Calculated properties

SrLaIn2 intermetallic (P4/mmm, #123) by r²SCAN => field gradient Vzz (Sr) 1.27 ×10²¹ V/m², field gradient's asymmetry (Sr) 0.00, quadrupole coupling size (Sr) 9.40 MHz, highest NQR line (Sr) 1.57 MHz, field gradient Vzz (La) -4.21 ×10²¹ V/m², field gradient's asymmetry (La) 0.00